Simulation summary

Cs$_2$InAlTe$_4$ in C2/c, temperature: 300
functional: Boltzmann equation in PET-MAD, on a structure that the potential relaxed and DFT didn't
off-diagonal fraction κ$_{OD}$/κ$_L$ at 300 K (phonon Boltzmann transport, MLFF): 34.31 %
four-phonon scattering rate normalized to the total rate for heat-carrying phonons at 300 K (BTE with MLP force constants): 12.5 %
Λ$_{50}$ at 300 K (phonon BTE, MLIP): 22.6 nm
MLIP lattice thermal conductivity in the a direction at 300 K from the phonon BTE: 0.33 W/mK
lattice contribution to the thermal conductivity along b at 300 K (Boltzmann transport, ML interatomic potential): 0.31 W/mK
c-axis lattice thermal conductivity at 300 K from the Boltzmann transport equation with a machine-learned potential: 0.21 W/mK

CdIr2Te4 in Fd-3m
functional: r2SCAN
incompressibility: 81 GPa

Li$_2$Mg$_4$InGa$_3$Al$_2$Te$_{10}$ in P2, gap: HSE06, wavelength: 589, thickness: 500
functional: r2SCAN+rVV10 with independent particles and HSE06's gap
linear absorption coefficient at a wavelength of 589 nm: 6.13 per μm
maximum theoretical power conversion efficiency (PCE) of a solar absorber layer 500 nm thick: 18.1 %
ε$_∞$ (IPA): 7.22

LiZrSe$_2$ in P-3m1, (10-13) surface plane
functional: r2SCAN
surface energy γ: 0.5 J m-2